Au (100) (Fm-3m) with a MgF2 (110) (P42/mnm) overlayer by r2SCAN+rVV10 (remark: this method missed its lab check) => out-of-plane static εr of the film 5.39
Co (100) (Fm-3m)/SnO (001) (P4/nmm) interface by r2SCAN+rVV10 with HSE06 band edges (remark: this method failed a lab check: a barrier's change between two metals on one substrate) => electron barrier height -0.19 eV, hole barrier height 0.43 eV
ZrO2 (110) (Fm-3m) with an InP (110) (F-43m) overlayer by r2SCAN+rVV10 => ideal work of separation 0.78 J/m^2, minimum interfacial distance 2.08 Å, interface dipole barrier 1.74 eV
Fd-3m SrPd2(111) on Pm-3m RuAl(111) by r2SCAN+rVV10 => ideal work of separation 2.71 J/m^2, minimum interfacial distance 2.42 Å, Φ(film) − Φ(substrate) -1.54 eV
NiSi2 (110)–monolayer h-BN interface by r2SCAN+rVV10 => work of adhesion W_adh for rigid separation 0.311 J/m^2, interfacial spacing 3.53 Å, WF of the contact 4.885 eV, change in vacuum level upon adsorption of the 2D material -0.545 eV
Cu (100) (Fm-3m) with a Zr3GeO8 (001) (I-42m) overlayer by r2SCAN+rVV10 (remark: this method missed its lab check) => ion-clamped dielectric constant of the film perpendicular to its plane 4.55
In0.1875Ga0.8125As/AlAs on GaAs(001) by HSE06+SOC => Ec(second layer) - Ec(first layer) 0.275 eV, Ev(first layer) - Ev(second layer) 0.662 eV, calculated bandgap of the first layer 1.035 eV, calculated bandgap of the second layer 1.971 eV
BiI3 (0001) (R-3) with an Ag (111) (Fm-3m) overlayer by r2SCAN+rVV10 (remark: this method failed a lab check: work of separation) => ideal work of separation 0.47 J/m^2
ZnF2 (100) (P42/mnm) with an Ag2GeO3 (011) (P212121) overlayer by r2SCAN+rVV10 => ideal work of separation 0.88 J/m^2, minimum interfacial distance 2.05 Å, interface dipole barrier -1.58 eV
GaAs/In0.25Ga0.75As heterojunction on GaAs(001) by HSE06+SOC => Ec(second layer) - Ec(first layer) -0.244 eV, Ev(first layer) - Ev(second layer) -0.110 eV, calculated bandgap of the first layer 1.304 eV, calculated bandgap of the second layer 0.950 eV
amorphous SiO2/largely crystalline HfO2 with an oxide layer of 75% Te and 25% Sr by DFT-r2SCAN (remark: a learned potential made the glass) => shift in threshold voltage -0.873 V, change in thickness on adding the layer 3.349 Å, energy difference ΔE per cation relative to the parent oxide crystal -0.597 eV
Zr (0001) (P63/mmc)/CdCN2 (01-12) (R-3m) interface by r2SCAN+rVV10 with HSE06 band edges (remark: this method failed a lab check: a barrier's change between two metals on one substrate) => electron barrier height 1.27 eV, hole barrier height 2.33 eV